{"formula": "barium manganese fluoride (BaMnF₄)", "sg": "Cmc2₁", "xc": "r2SCAN", "elastic constant C44 [GPa]": 21.0, "elastic constant C66 [GPa]": 23.5}
{"formula": "gold (Au)", "xc": "PBE0", "elastic constant C44 [GPa]": 35.1, "elastic constant C66 [GPa]": 35.1, "experiment": "C44 = 42 GPa (fcc, 298 K)"}
{"formula": "alpha-Mg3Bi2", "sg": "P-3m1", "xc": "r2SCAN", "elastic constant C44 [GPa]": 14.4}
{"formula": "bütschliite K₂Ca(CO₃)₂", "xc": "r2SCAN", "elastic constant C44 [GPa]": 14.0, "elastic constant C66 [GPa]": 44.4}
{"formula": "skutterudite cobalt triarsenide", "xc": "r2SCAN", "elastic constant C44 [GPa]": 89.0, "elastic constant C66 [GPa]": 89.0}
{"formula": "lead fluorobromide (PbBrF)", "sg": "P4/nmm", "xc": "r2SCAN", "elastic constant C44 [GPa]": 20.2, "elastic constant C66 [GPa]": 29.3}
{"formula": "chromium germanium carbide MAX phase", "xc": "r2SCAN", "elastic constant C44 [GPa]": 96.7, "elastic constant C66 [GPa]": 66.5}
{"formula": "LiCAF (LiCaAlF₆)", "sg": "P3̄1c", "xc": "SCAN", "elastic constant C44 [GPa]": 55.5, "elastic constant C66 [GPa]": 41.2}
{"formula": "antifluorite Mg2Ge", "sg": "Fm-3m", "xc": "r2SCAN", "elastic constant C44 [GPa]": 49.3, "elastic constant C66 [GPa]": 49.3, "experiment": "C44 = 46.5 GPa"}
{"formula": "CdSb", "sg": "Pbca", "xc": "r2SCAN", "elastic constant C44 [GPa]": 15.1, "elastic constant C66 [GPa]": 23.5}
{"formula": "bismuth germanate (Bi₄Ge₃O₁₂)", "sg": "I4̄3d", "xc": "r2SCAN", "elastic constant C44 [GPa]": 44.7, "elastic constant C66 [GPa]": 44.7, "experiment": "C44 = 43.6 GPa (single crystal, 298 K)"}
{"formula": "stibnite antimony trisulfide", "sg": "Pnma", "xc": "r2SCAN", "elastic constant C44 [GPa]": 26.5, "elastic constant C66 [GPa]": 6.0}
{"formula": "lithium metagermanate (Li₂GeO₃)", "sg": "Cmc2₁", "xc": "r2SCAN", "elastic constant C44 [GPa]": 55.4, "elastic constant C66 [GPa]": 38.0}
{"formula": "PbBi2S4", "sg": "Pnma", "xc": "r2SCAN", "elastic constant C44 [GPa]": 31.4, "elastic constant C66 [GPa]": 12.1}
{"formula": "cesium tetrachloromercurate (Cs₂HgCl₄)", "sg": "Pnma", "xc": "r2SCAN", "elastic constant C44 [GPa]": 1.2}
{"formula": "rock-salt samarium monosulfide", "sg": "Fm3̄m", "case": "valence configuration includes 4f", "xc": "PBE", "elastic constant C44 [GPa]": 29.8, "elastic constant C66 [GPa]": 29.8, "experiment": "C44 = 25 GPa (cubic)"}